MnSrSi2O6 (space group C2/c, no. 15) by r2SCAN+U => cell volume per atom 12.1 Å³ per atom
Nb2TaSe5 (space group P1, no. 1) by r2SCAN+rVV10 => ΔE_f -0.99 eV atom⁻¹
MnCrAsF (space group P42/nmc, no. 137) by r2SCAN+rVV10 => largest atomic magnetic moment 3.96 μ_B, volume magnetization μ_0M 0.00 T, absolute spin polarisation at the Fermi level 0.00 %, ferromagnetic stabilization energy relative to the lowest competing magnetic order -221 meV per magnetic atom
Mg3Fe4Pd6ZnAl6 (space group Pmmm), double counting: fixed, bands: r2scan, kelvin: 600 by r2SCAN+DMFT at 600 K with a fixed double counting, paramagnetic => DMFT gap in the paramagnetic phase 0.0 eV, largest persistent on-site moment along one axis in the paramagnetic DMFT solution 0.70 μ_B, largest instantaneous local magnetic moment along one axis from DMFT 1.76 μ_B
Ti3S4F (space group P21/c, no. 14) by r2SCAN+rVV10 => ΔE_f -1.80 eV atom⁻¹
Sn3Cu2SiN4 (space group P21, no. 4) by r2SCAN+rVV10 => calculated density 5.09 g cm⁻³, E_compound − E_competing phases 163 meV/atom, cohesive energy 4.43 eV atom⁻¹, N(E_F) 0.24 per eV per atom
ZrMgTe3 (space group R-3, no. 148) by r2SCAN+rVV10 => cell volume per atom 30.0 Å³ per atom
vanadium dioxide(M1) (space group P21/c, no. 14) by r2SCAN+DMFT at 600 K, paramagnetic => largest persistent on-site moment along one axis in the paramagnetic DMFT solution 1.00 μ_B